Calculated properties

- Sc4Rh3Sn (space group P4/mmm), (112) surface plane: RPBE NH adsorption energy (RPBE) -0.96 eV, NH2 adsorption energy (RPBE) -1.09 eV, difference in adsorption energies ΔΔE_ads(NH − NH2) at the RPBE level 0.13 eV
- Mn3Co3Ga2 (space group Pmmm): r2SCAN (remark: the magnetic order is undecided) magnetization M 1.92 μB/atom
- La3Sc2Si3O9N3 (space group R-3c): HSE06 cell volume per atom 12.6 Å3/atom
- zinc-blende CuBr, (100) surface plane: r2SCAN+rVV10 surface formation energy 0.24 J m⁻²
- WIr8Tl (space group Cmmm): r2SCAN formation energy from the elements -0.05 eV per atom
- NaSr3SbO6 (space group R-3c): BEEF-vdW cell volume per atom 15.2 Å3/atom
- hexagonal Laves phase Mn2Co3Ge (space group P6_3/mmc), (21-30) surface plane: r2SCAN surface formation energy 1.98 J m⁻²
- Ag2HgSiO4 (space group Cc), spin-paired calculation: r2SCAN D_calc 7.42 g/cc, cohesive energy 4.00 eV per atom
- LiSr2OsO6 (space group I4/m): r2SCAN D_calc 6.45 g/cc, energy relative to the most stable decomposition products -45 meV per atom, cohesive energy 5.25 eV per atom
- AlV(P2O7)2 (space group P-1): r2SCAN+rVV10 energy relative to the most stable decomposition products 26 meV per atom
- Ta3Si (space group Cmcm): r2SCAN magnetization M 0.00 μB/atom
- NiRh2O4 (space group Imma): r2SCAN+U D_calc 7.09 g/cc, energy relative to the most stable decomposition products 48 meV per atom
- ZnGe2P2 (space group I4_1/amd): HSE06 calculated minimum direct energy gap 0.17 eV
- Mg11Cd6Zn12GeSe30 (space group P1): HSEsol formation energy from the elements -0.99 eV per atom
- MgSn5Si4Te12 (space group P312): r2SCAN+rVV10 magnetization M 0.00 μB/atom
- CsLiBa2Th4N3F13 (space group Cmmm): r2SCAN+rVV10 G 48 GPa, modulus of elasticity in tension 124 GPa
- CaPbS2 (space group R-3m), (10-17) surface plane: r2SCAN+rVV10 surface formation energy 0.54 J m⁻²
- Cu2MgGeO4 (space group P2/m): HSE06 formation energy from the elements -1.55 eV per atom
- ZnAu2SiS4 (space group P-42c): r2SCAN+rVV10 cell volume per atom 26.5 Å3/atom
- PbB2O4 (space group P21/c): HSE06 calculated bandgap 4.93 eV
- MnReO5 (space group I-4): r2SCAN D_calc 5.61 g/cc, cohesive energy 5.36 eV per atom
- SrMn2F6 (space group P-31m): HSE06 formation energy from the elements -3.29 eV per atom
- Ni2TiGe (space group Fm-3m), (110) surface plane, slab: large: BEEF-vdW, on RPBE's structures adsorption energy ΔE_H calculated with the BEEF-vdW functional -0.64 eV, adsorption energy ΔE_N calculated with the BEEF-vdW functional -1.86 eV, ΔE_H* − ΔE_N* from BEEF-vdW 1.22 eV
- Ca2MgRh2 (space group Immm), neutral calcium vacancy, Ca-rich growth conditions: r2SCAN formation energy 3.24 eV
- Sc5O7 (space group C2/m), (20-3) surface plane: r2SCAN surface formation energy 1.27 J m⁻²
- Y3N2H3 (space group R-3m), (0001) surface: r2SCAN surface formation energy 0.83 J m⁻²
- LiCu3HfTe4 (space group P-43m): r2SCAN G 17 GPa, modulus of elasticity in tension 45 GPa
- Al4O2(BO4)(BO3) (space group Cmc2_1): HSE06 calculated bandgap 7.22 eV
- Sc3Ni8Si4 (space group Fm-3m): r2SCAN formation energy from the elements -0.72 eV per atom
- SnTa2O6 (space group P-1): r2SCAN D_calc 6.60 g/cc, cohesive energy 6.69 eV per atom
- Y7MnSc4N12 (space group Cm): r2SCANh magnetization M 0.00 μB/atom
- Zr3HgC2Sb2 (space group R-3m): r2SCAN B_0 53 GPa